gas-phase dissociation HfCl3(NHtBu)⁻ → HfCl3 + NHtBu⁻ by ωB97M-V//ωB97X-D3(BJ) (remark: not checked against measurements) → D(0 K) 4.44 eV
gas-phase dissociation BMe2(NSi2H6)⁺ → BMe(NSi2H6)⁺ + CH3 by ωB97M-V//ωB97X-D3(BJ) (remark: not checked against measurements) → D(0 K) 0.79 eV